Calculations on the BiAu3Pt2La3(21-31) surface [P-62m] with GGA-PBEsol yield a surface energy per unit area of 0.96 J m⁻².
Calculations on the Bi4Ag4Sr3Ba(10-12) surface [P-3m1] with r²SCAN+rVV10 yield a surface energy per unit area of 0.71 J m⁻².
Calculations on the (001) surface of Cs8CrO5(N3)3F [P1] (no spin) with r²SCAN+rVV10 (remark: perhaps lowered by a distortion) yield a surface energy per unit area of 0.29 J m⁻².
With r²SCAN, we obtain for the MnCo3O8(100) surface [Cmmm] a surface energy per unit area of 1.07 J m⁻².
With r²SCAN, we obtain for the HgCu2SiTe2S2(100) surface [C2] (remark: may be polar) a surface energy per unit area of 0.81 J m⁻².
With GGA-PBEsol, we obtain for the W2Ta2TiB4C3(20-21) surface [P-6m2] a surface energy per unit area of 3.90 J m⁻².
With r²SCAN, we obtain for the Al2CuPN4(213) surface [I-42m] (remark: may be polar) a surface energy per unit area of 2.51 J m⁻².
Calculations on the V5O6(1-10) surface [P-1] with r²SCAN yield a surface energy per unit area of 1.27 J m⁻².
Calculations on the (10-14) surface of Mg19P2N10Te [P63/mmc] with r²SCAN yield a surface energy per unit area of 1.42 J m⁻².
With r²SCAN, we obtain for the CoVLiGe(110) surface [F-43m] a surface energy per unit area of 1.00 J m⁻².
Calculations on the GaMn3(221) surface [Pm-3m] with r²SCAN yield a surface energy per unit area of 1.57 J m⁻².
Calculations on the (01-12) surface of Al6WO12 [R32] with r²SCAN yield a surface energy per unit area of 1.89 J m⁻².
With r²SCAN, we obtain for the (10-1) surface of V4Mn2C5 [C2/m] a surface energy per unit area of 1.66 J m⁻².
With r²SCAN, we obtain for the AlFe8(02-21) surface [R-3] a surface energy per unit area of 2.54 J m⁻².
Calculations on the RaTl2GeTe4(111) surface [P21/c] with r²SCAN yield a surface energy per unit area of 0.22 J m⁻².
With r²SCAN, we obtain for the (100) surface of Ni3Ga2As [Pmn21] (no spin) a surface energy per unit area of 1.49 J m⁻².
With r²SCAN, we obtain for the Be5SiB2C(116) surface [I-4m2] a surface energy per unit area of 1.86 J m⁻².
With r²SCAN, we obtain for the ScBeCH(0001) surface [P63mc] a surface energy per unit area of 1.16 J m⁻².
Calculations on the bismuth uranate(01-12) surface [P-3m1] with r²SCAN yield a surface energy per unit area of 0.59 J m⁻².
Calculations on the niobium monoarsenide(105) surface [I41md] with r²SCAN yield a surface energy per unit area of 1.99 J m⁻².
With r²SCAN, we obtain for the beta-niobium subcarbide(10-11) surface [P-31m] a surface energy per unit area of 2.81 J m⁻².
With r²SCAN, we obtain for the Al2BeSiN4(010) surface [Pmn21] a surface energy per unit area of 2.40 J m⁻².
With r²SCAN, we obtain for the PdSrSi(211) surface [P213] a surface energy per unit area of 1.13 J m⁻².
Calculations on the Ba2Co3O8(100) surface [I-42m] with r²SCAN yield a surface energy per unit area of 0.64 J m⁻².
Calculations on the AlNaGe3O8(10-14) surface [R-3m] with r²SCAN yield a surface energy per unit area of 0.94 J m⁻².
Calculations on the zirconium oxide(221) surface [Pa-3] with r²SCAN (remark: perhaps lowered by a distortion) yield a surface energy per unit area of 1.06 J m⁻². In the lab, ZrO2 (monoclinic, P21/c) shows a mean surface energy of 3.4 J/m² (surface enthalpy, anhydrous surface, averaged over facets, calorimetry on nanoparticles).
Calculations on the (211) surface of NaBaTaTcO6 [F-43m] with r²SCAN (remark: may be polar) yield a surface energy per unit area of 1.41 J m⁻².
With r²SCAN+U, we obtain for the (110) surface of CrMo2F9 [Cmcm] a surface energy per unit area of 0.65 J m⁻².
Calculations on the CaNaAs(111) surface [F-43m] with r²SCAN (remark: may be polar) yield a surface energy per unit area of 0.57 J m⁻².
With r²SCAN, we obtain for the Mn2Sr2OSe2F2(118) surface [I4/mmm] a surface energy per unit area of 0.68 J m⁻².
Calculations on the ZnHgS2(210) surface [Pna21] with r²SCAN+rVV10 yield a surface energy per unit area of 0.46 J m⁻².
Calculations on the Hg3BiSe3SBr(0001) surface [P63mc] with r²SCAN+rVV10 yield a surface energy per unit area of 0.24 J m⁻².